r2SCAN predicts that La2RhPd (Amm2, no. 38) has a La 5d orbital occupancy per atom of 2.1, a band center ε_5d − EF of occupied La states of -2.26 eV, a La 4f orbital occupancy per atom of 0.2, a band center ε_4f − EF of occupied La states of -2.08 eV, a Rh 4d orbital occupancy per atom of 8.4 and a band center ε_4d − EF of occupied Rh states of -2.23 eV.
r2SCAN predicts that Al2IrO6 (P42/mnm) has a shear modulus of 129 GPa, an elastic modulus (E) of 329 GPa, a lateral contraction ratio ν of 0.28, a ρ_calc of 6.67 g/cm³, a hydrostatic bulk modulus of 244 GPa and a universal anisotropy factor AU of 0.91.